OFR2 predicts that NbTi2C3 (P-3m1) has a density of states within about 0.2 eV of the Fermi level of 0.278 states/eV per atom.